First-principles data

- Cu2PtNi (Pmmm): vdW-DF-C09 formation energy -0.01 eV atom⁻¹
- InGa$_3$As$_3$N (Pm): DFT-LDA (remark: doubtful: it includes the strain energy of another functional's geometry) formation energy -0.27 eV atom⁻¹
- Hf$_2$PbGeO$_8$ (Cmm2): r2SCAN meta-GGA formation energy -2.50 eV atom⁻¹
- La$_2$Au$_4$Zn$_2$GaSn (C222): LAK (remark: doubtful: it includes the strain energy of another functional's geometry) formation energy -0.58 eV atom⁻¹